Computed values

Within HSE06 hybrid DFT, a film of tetragonal AgAlSe2(101) on tetragonal CuInSe2(101), coincidence cell 4 (remark: this method missed its lab check) is found to have a valence offset (film less substrate) of -0.67 eV and a conduction offset (film less substrate) of 0.90 eV.

a film of tetragonal AgAlS2(101) on monoclinic MgV2O6(001) was studied in r2SCAN+rVV10 with HSE06 band edges, where its valence offset (film less substrate) equals 2.23 eV and its conduction offset (film less substrate) equals 1.44 eV.

P-4m2 Ga2AsP(112) [zincblende (110)] on I4mm BaSrTi2O6(100) [perovskite (110)] was studied in r2SCAN+rVV10 with HSE06 band edges, where its valence offset (film less substrate) equals 3.21 eV and its conduction offset (film less substrate) equals 1.66 eV.

a film of tetragonal InGaAs2(001) [zincblende (100)] on rhombohedral LaCuO2(01-12) was studied in r2SCAN+rVV10 with HSE06 band edges, where its valence offset (film less substrate) equals 2.04 eV and its conduction offset (film less substrate) equals -1.22 eV.

Within r2SCAN+rVV10 with HSE06 band edges, a film of orthorhombic MgGeN2(010) on spinel MgIn2S4(100) is found to have a valence offset (film less substrate) of 0.00 eV and a conduction offset (film less substrate) of 1.44 eV.

a film of tetragonal MnF2(100) on cubic SrTiO3(110) was studied in r2SCAN+rVV10 with HSE06 band edges, where its valence offset (film less substrate) equals 0.13 eV and its conduction offset (film less substrate) equals 1.61 eV.

Within HSE06 hybrid DFT, a film of cubic GaSb(110) on cubic CdSe(110) is found to have a valence offset (film less substrate) of 1.48 eV.

Within r2SCAN+rVV10, a film of zinc-blende BeTe(110) on tetragonal AlInP2(112) [zincblende (110)], coincidence cell 4 (remark: this method missed its lab check) is found to have a valence offset (film less substrate) of 0.30 eV and a conduction offset (film less substrate) of 0.53 eV.